| Compound | Space group | System | Method | Remark | Result |
|---|---|---|---|---|---|
| hexagonal lanthanum oxide | - | La-site Fe, spin magnetic moments of 7 and 6 μB in charge states +2 and +1, respectively | DD-r2SCAN | - | mass-weighted displacement ΔQ between the charge states (+2/+1) 5.62 amu^½ Å; largest displacement of an atom between the charge states (+2/+1) 0.68 Å |
| ruthenium (Ru) | P6₃/mmc, No. 194 | periodically ordered alloy containing 1 Mn_Ru per 16 Ru lattice sites, neutral Ru₁₅Mn supercell, space group P6̄m2, uniaxial tension along [0001], all other stress components relaxed | r²SCAN | not checked against measurements; earlier instabilities weren't tested; the pure host has one before its peak | ideal tensile strength (first peak of the true stress) 35.0 GPa; engineering tensile strain at the peak stress 11.2 %; change in the ideal tensile strength from the pure host's -23.1 % |
| GeH₂(GeH₃)-H + H₂O₂ + NH₃ in water, oxidation at the Ge-H bond (cluster model of germanium) | - | 3 more explicit waters, c(etchant) = 1 mol/L, etchant preassembled, oxidation in one step | r2SCAN-D4/SMD//B3LYP-D4 | this method missed its lab check; B3LYP-D4 and ωB97M-V disagree, so the saddle may be misplaced; ωB97M-V's barriers for Ge and SiGe are far above those from measured etch rates | Gibbs energy barrier at 25 °C (largest rise from the reactants or any minimum reached first) 96.2 kJ/mol; log10 of the Eyring rate per bond in s⁻¹ (25 °C, 1 mol/L of preassociated etchant) -4.1 |
| germanium (100) surface in the 2×1 reconstruction with one fluorine atom at each end of every dimer | - | etch step (*Ge)GeF3 + H2O(g) → *GeH + GeF3(OH)(g) (H2O breaking the last Ge-Ge back bond; once the site has reacted with 2 F2), cell area 1.28 nm² | rev-vdW-DF2//r2SCAN+rVV10 | r2SCAN+rVV10 missed its lab check on barriers; a barrierless path may exist; a higher saddle may lie on the way; may include the relief of strain in an etched pit; other bonds change too; the saddle covers only a later part of the step; the saddle covers only part of the step | reverse barrier (from the adsorbed products) 0.63 eV |
| bare anatase TiO2(101) | - | surface O atom (bonded to 2 Ti, and to Ti of the adsorbate; 0.1 Å above the adsorbate-free surface's top heavy atom) beside the adsorbed product of the step Ti(OiPr)4 → Ti(OiPr)3* + OiPr*, coverage 0.86 per nm² | r2SCAN ΔSCF on r2SCAN+rVV10 geometries | its lab check passed, but had no case like this; the product may have lower forms | core-level O 1s binding energy (from the vacuum level of the adsorbate-free surface, calibrated to one measured line) 535.95 eV; core-level O 1s binding-energy shift (relative to the substrate's own line) 0.37 eV; initial-state part of the O 1s shift (relative to the substrate's own line) 0.22 eV; final-state (screening) part of the O 1s shift (relative to the substrate's own line) 0.15 eV |
| zinc-blende InAs | F-43m | Au on In's site, neutral, 2 unpaired electrons, 1e20 defects/cm³ | HSE06 (partly with r2SCAN force constants) + T-matrix and Boltzmann transport | the same calculation in r2SCAN missed its lab check; leaves out scattering by the defect's spin or reorientation; from a small supercell, whose images affect the defect strongly | lattice thermal conductivity at 300 K (free paths limited by boundaries to 20 nm) 2.38 W/(m K); lattice thermal conductivity at 300 K (free paths limited by boundaries to 100 nm) 4.02 W/(m K); lattice thermal conductivity at 300 K (free paths limited by boundaries to 1000 nm) 5.96 W/(m K) |
| monoclinic (P21/c) Hf0.5Zr0.5O2 with C on 3.12% of the anion sites and compensating vacancies on 3.12% of the O sites | - | stress-free, one quasi-random Hf16Zr16C2O60 cell | PBEsol | not checked against measurements | energy relative to the polar Pca21 phase -50.5 meV per formula unit |
| reaction H2O* + O* → 2 OH* on Si-terminated NbSi2(10-12) precovered with 13.7 O per nm² | - | supercell area of 1.53 nm² | harmonic transition-state theory on rev-vdW-DF2 | this method missed its lab check on clean surfaces' barriers; the surface itself rearranges; the layer has a lower arrangement that the search missed; the layer rearranges into a higher form than its reference, and a lower one may exist; may include a further rebuilding of the surface; the barrier may be too low, as DFT didn't follow the whole path | log10 of the backward rate constant in s⁻¹ (300 °C, per site at unit coverages) -12.7 |
| gas-phase dissociative ionization e⁻ + VO(OEt)3 → V(OEt)3 + O⁺ + 2 e⁻ | - | - | r2SCAN-D4//ωB97X-D3(BJ) | not checked against measurements | thermochemical threshold energy at 0 K 20.52 eV |
| β-phase Si₃N₄ (0001) surface with areal densities of 6.0 NH₂/nm² and 6.0 NH/nm² | - | band of the rock of NH2 bonded to Si (4 modes per cell) at the reacting site before the step N-H* + Hf(MeCp)2Me(OMe) → N-Hf(MeCp)2(OMe)* + CH4, 1.5 nm² surface cell | PBEsol | not checked against measurements; rough, from few k-points | infrared intensity (per cell, summed over both in-plane directions) 510 km/mol |
| exchange reaction TaH₂F₃(g) + SiH₄(g) → TaH₃F₂(g) + SiH₃F(g) | - | - | ωB97X-D3(BJ) | - | Ta-F distance (reacting bond in the first reactant) 1.87 Å; Ta-F Mayer bond order (reacting bond in the first reactant) 1.06; Hirshfeld charge on the Ta in the first reactant 0.84 e; Si-H distance (reacting bond in the second reactant) 1.48 Å; Si-H Mayer bond order (reacting bond in the second reactant) 0.96; Hirshfeld charge on the Si in the second reactant 0.29 e |
| monoclinic hafnium oxide | P2₁/c, No. 14 | pair made of interstitial F and Hf-site Ca, N↑ − N↓ equivalent to 1 μB at q = -2 and 0 μB at q = -3, higher-lying local minimum at q = -2 | HSE06 | one charge is never the lowest (negative U); such barriers missed their lab check, and real ones can be far lower | classical capture barrier from the configuration-coordinate curves (electron capture at charge -2) 0.58 eV |
| bare Au(111) substrate | - | ordered monolayer of the sulfonic acid C4H10O3S (R-SO3H → RSO3* + ½ H2, R = butyl), surface density 3.43 molecules per nm², 1 in each cell | optB88-vdW on rev-vdW-DF2 geometries | not checked against measurements; without the herringbone reconstruction | reaction energy per molecule (from the uncoated surface and the gas, negative if favourable) -0.53 eV |
| Si-O hydrolysis step in acidic wet etching of SiO₂ (modeled by the SiF₃-OSiH₃ cluster) with aqueous H₃O⁺ | - | microsolvated with 1 extra H2O, 1 mol·L⁻¹ etchant, associative (via adduct) | DLPNO-CCSD(T)/CBS//B3LYP-D4 plus ωB97M-V/SMD solvation | this method missed its lab check; a structure keeps a stray imaginary mode; with so few waters the separated reactants lie too high, so the etchant seems too reactive | Gibbs energy of the second intermediate relative to the separated reactants (adduct, 25 °C) 81.3 kJ/mol |
| elementary step CH₄* → CH₃* + H* on Al₃Sc(111) (Al/Sc termination) precovered with 8.6 CH₃ nm⁻² | - | supercell area of 1.16 nm² | optB88-vdW//rev-vdW-DF2 | the same calculation in rev-vdW-DF2 missed its lab check on clean surfaces' barriers | activation barrier from the adsorbed reactant 2.02 eV; reverse activation barrier from the separately adsorbed products 1.17 eV; energy of the transition state relative to the gas-phase reactant 1.79 eV; energy of the transition state less that on the clean surface, both relative to the gas 0.63 eV |
| amorphous In-Zn-O with In:Zn = 2:1 | - | O atom (bonded to 4 In at 2.13 to 2.23 Å), quenched sample no. 5, free of defects | r²SCAN | such values missed their lab check; a learned potential made the glass | quadrupole coupling C_Q of ¹⁷O -2.24 MHz; field-gradient asymmetry η 0.33 |
| amorphous In-Zn-O with In:Zn = 1:1 | - | O atom (bonded to 1 In and 3 Zn at 1.97 to 2.23 Å), quenched sample no. 5, free of defects | r²SCAN | such values missed their lab check; a learned potential made the glass | quadrupole coupling C_Q of ¹⁷O -1.77 MHz; field-gradient asymmetry η 0.48 |
| ordered Hf₀.₅Zr₀.₅O₂ | Pc, No. 7 | pair made of interstitial H and O-site F, 1Hf+2Zr-coordinated O site (mean 2.11 Å), net spin polarization 1 μB in the +1 charge state and 0 μB in the 0 charge state, +1 state taken in its metastable configuration | HISS | one charge is never the lowest (negative U); this method missed its lab check | transition level above valence band (+1/0) 2.51 eV; transition level below conduction band (+1/0) 3.98 eV |
| amorphous Ga-Zn-O with Ga:Zn = 1:5 | - | Zn atom (bonded to 4 O; 3.28 Å from the defect) at an O vacancy with one H 2.6 Å away (charge -1; as H on metal; the missing O was bonded to 1 Ga and 2 Zn; the metals nearest to the vacant site are Zn at 1.4 Å, Zn at 1.5 Å, Zn at 1.8 Å, Ga at 2.5 Å and Zn at 2.9 Å) | r²SCAN | such values missed their lab check; a learned potential made the glass; it may ionize in a larger cell; metals trap two of the electrons, and in HSE06 such forms are almost never as stable as charge +1 | quadrupole coupling C_Q of ⁶⁷Zn 12.1 MHz; field-gradient asymmetry η 0.41 |
| amorphous In-Ga-O with In:Ga = 1:1 | - | O atom (bonded to 2 In and 2 Ga; 3.26 Å from the defect) at an O vacancy (charge +2; the missing O was bonded to 1 In and 3 Ga; nearest metals Ga at 2.2 Å, Ga at 2.3 Å, Ga at 2.3 Å, In at 2.7 Å and Ga at 3.0 Å) | r²SCAN | such values missed their lab check; a learned potential made the glass; the sign means little, as η is near 1 | quadrupole coupling C_Q of ¹⁷O -1.84 MHz; field-gradient asymmetry η 0.91 |
| Si₀.₅Ge₀.₅(100)-p(2×2) (clean, asymmetric-dimer model) | - | O atom (bonded to 2 Si of the surface) of reacted O2 (split into O (on Si) and O (on Ge and Si)), surface concentration Γ = 0.82 nm⁻² | PBEsol ΔSCF on r2SCAN+rVV10 geometries | not checked against measurements; one random arrangement of the alloy; other products may be lower | core-level O 1s binding-energy shift (relative to O bonded to 2 H in gaseous H2O) -4.08 eV |
| SiH₄* dissociation to SiH₃* + H* on the (111) face of Si-terminated NiSi₂ carrying 7.8 CO per nm² | - | supercell area of 1.15 nm² | RPBE//rev-vdW-DF2 | the surface itself rearranges; the layer rearranges into a lower form than its reference; an adsorbed state may be short-lived; the layer has a lower arrangement that the search missed; counts from the reactant's rearranged layer; the top may be too high, as its layer is in a higher form than the reactant's; the layer is metastable; only an estimate, as no saddle converged; the reactant is unbound in this method, so this means little | activation barrier from the adsorbed reactant 0.83 eV |
| H atom transfer from adsorbed Ni(CH₂CHCH₂)₂ to the Al-terminated NiAl(100) surface, leaving Ni(CH₂CHCH₂)(CH₂CHCH)* | - | - | RPBE//rev-vdW-DF2 | this method puts whole depositions too far uphill | reaction energy (each species adsorbed separately) -0.73 eV |
| the reaction Mo(PhEt)2* → Mo(PhEt)* + PhEt* on Mo(110) precovered with 9.1 CO per nm² | - | 1.75 nm² cell, PhEt: ethylbenzene | r2SCAN+rVV10//rev-vdW-DF2 | the same calculation in rev-vdW-DF2 missed its lab check on clean surfaces' barriers; includes a transfer of charge that depends on the cell, and is probably overstated; the path may rise further; only an estimate, as no saddle converged | activation barrier from the adsorbed reactant 0.97 eV |